Calculated properties

Calculations on K2H2S (space group C2/c) with SCAN+rVV10 yield a mean atomic volume of 19.9 Å^3/atom. With DFT-r2SCAN, we obtain for Ca4Ga6O13 (space group I-43m, cubic) a mean atomic volume of 15.8 Å^3/atom. Calculations on In3AsS3 (space group Cm, monoclinic) with AM05 yield a mean atomic volume of 28.6 Å^3/atom. Calculations on LaAg2GeSi (space group I4mm, tetragonal) with DFT-HSE06 yield a mean atomic volume of 20.3 Å^3/atom. With DFT-HSE06, we obtain for Ge3Si2C (space group P3m1) (-1% biaxial strain in the (10-10) plane) a mean atomic volume of 17.9 Å^3/atom. With HSE06+D3, we obtain for BeZnI2Br2 (space group C2, monoclinic) a mean atomic volume of 35.3 Å^3/atom. With DFT-r2SCAN, we obtain for InSb2O4Br (space group P4/mmm) a mean atomic volume of 15.8 Å^3/atom. Calculations on NaY2AgSe4 (space group P2/m, monoclinic) with r²SCAN0 yield a mean atomic volume of 24.6 Å^3/atom.